Compound  Case  Theory  Remark  Effective CN in cation plane 1, counted from the surface toward which the polarization points  Effective CN in cation plane 2, counted from the surface toward which the polarization points  Effective CN in cation plane 3, counted from the surface toward which the polarization points  Effective CN in cation plane 4, counted from the surface toward which the polarization points  Effective CN in cation plane 5, counted from the surface toward which the polarization points
freestanding (100)-oriented Hf0.5Zr0.5O2 thin film 5 cation layers thick, cut from the ferroelectric orthorhombic Pca2_1 phase  adsorbate-free, polar along c, Hf and Zr ordered in alternate layers  r2SCAN+rVV10  not checked against measurements  4.8  6.0  6.3  6.0  4.8